Simulation summary

Formula; Space group; Case; Theory; Remark; Result
Sc3Pd2(1 0 0) surface; P4/mbm; film 7.3 angstroms in thickness; MS1; -; E_vac − E_F 3.55 eV
Sr4RhAg; -; (010)-oriented slab, thickness ≈ 14 Å, indices referred to the ordered cell, Ba substituted for the outermost Sr; vdW-DF-C09; -; DOS near E_F (about ±0.2 eV) 0.637 states/eV per atom
CsRbLa2O4; P-6m2; (11-20) surface, 7.4 Å film; LDA; doubtful: it includes the strain energy of another functional's geometry; surface energy σ 0.77 J/m2
VPt3S3Se5; Cm; sheet, 1 layer; r2SCAN+D3(BJ); -; cleavage energy 0.42 J/m2
CdAl2S3Se; P1; neutral aluminum self-interstitial, 35-atom supercell, referenced to the pure elements; MACE-MPA-0+D3(BJ) (machine-learned potential); -; defect formation energy 2.34 eV
TaIrCoAl; P4mm; neutral aluminum-site vacancy, 32-atom supercell, referenced to the pure elements; r2SCAN; -; defect formation energy 3.83 eV
Fr2NiO2; I4/mmm; substitutional nitrogen impurity at the oxygen site, substituted fraction x = 1/10; HSE06; doubtful; calculated largest energy gap near the Fermi level 1.825 eV
Al3NP2; P6_3mc; neutral aluminum antisite on the phosphorus site (site 1 of 2), 48-atom host supercell; AM05; -; calculated HOMO-LUMO energy gap ΔE_HL 0.000 eV
CoCrP2(0 0 1) surface; P2_1/m; film 11.6 angstroms in thickness; LDA; -; E_vac − E_F 5.42 eV
ordered Rb0.5K0.5CdAs(11-20) surface; P-3m1; film 4.5 angstroms in thickness; PBEsol; -; electron affinity 1.55 eV
SrCuBi(11-20) surface; P6_3/mmc; film 9.2 angstroms in thickness; r2SCAN+D3(BJ)-ATM+SOC; -; surface energy σ 0.86 J/m2
Ti5B3Si2; C2/m; -; LDA; -; DOS near E_F (about ±0.4 eV) 0.527 states/eV per atom
UAsSb; P4/nmm; substitutional scandium impurity at the uranium site, substituted fraction x = 1/8; PBEsol+SOC; -; "DOS near E_F (about ±0.4 eV) 1.348 states/eV per atom; total magnetization of the cell 1.808 μ_B; highest spin magnetic moment among all atomic sites 1.325 μ_B; maximum magnitude of the site-projected orbital moment 2.117 μ_B"
Si3C(11-20) surface; P-6m2; film 8.5 angstroms in thickness; N12; doubtful: it includes the strain energy of another functional's geometry; surface energy σ 0.38 J/m2
FeGaGe; Fddd; Si substituting for Ge, 1 in 12; PBEsol; -; ΔE_sub -0.25 eV
Mn2Ta2O7; C2/m; (010) surface, 8.9 Å film; HSE06; not the ground state; surface energy σ 0.61 J/m2
Zr4Zn2ON; Amm2; -; r2SCAN; -; K_0 150 GPa
ordered Ca2AgIn0.5Ga0.5(11-20) surface; R-3m; film 13.0 angstroms in thickness; PBEsol; -; DOS near E_F (about ±0.2 eV) 0.667 states/eV per atom
ScPd14Ag; P4/mmm; neutral O interstitial, 32-atom cell; MGGAC; -; DOS near E_F (about ±0.4 eV) 1.043 states/eV per atom
Pb4SnSe2Te3; Fmm2; substitutional antimony impurity at the lead site (site 3 of 4), substituted fraction x = 1/12; LDA; doubtful; ΔE_sub 1.28 eV
VZn7; Fm-3m; substitutional molybdenum impurity at the vanadium site, substituted fraction x = 1/4; r2SCAN; -; "lattice parameter a 7.654 Å; ⟨d_NN⟩ (dopant site, 12-fold coordination) 2.723 Å; change in cell volume per atom 0.567 %"
MgAl2Se3S; Cm; -; HSE06; -; volume per atom 24.4 A^3/atom
Nb2Ti3C5; C2/m; (100) surface, 13.3 Å film; r2SCAN+SOC; -; surface energy σ 3.85 J/m2
InTaO3; C2/m; (110) surface, 12.5 Å film; HISS; -; calculated E_g (direct) 2.629 eV